Computed values

* BaCa₂O₃ [P3̄m1]: r2SCAN E_form -2.99 eV per atom
* SiPN₃ [Cc]: HSE06 E_form -0.74 eV per atom
* As₂TeS₆ [C2/m]: r2SCAN+D4 E_form 0.07 eV per atom
* W₂Si [Fddd]: r2SCAN E_form -0.16 eV per atom
* Ti6BN3 [P21/m]: r2SCAN E_form -1.36 eV per atom
* Ti4NiC2 [I4/mmm]: r2SCAN E_form -0.69 eV per atom
* Nd₂GaTe [Cmcm]: r2SCAN E_form -1.21 eV per atom
* Hf8C5 [R-3m]: r2SCAN E_form -0.88 eV per atom
* VAl [Cmmm]: r2SCAN E_form -0.31 eV per atom
* Mg2CdS3 [Cmc21]: r2SCAN+rVV10 E_form -1.37 eV per atom
* Cu₈HgMn₇O₁₆ [P1̄]: r2SCAN+U E_form -1.35 eV per atom
* Mg₁₂Cd₄Te₁₅Se [R3m]: HSEsol E_form -0.91 eV per atom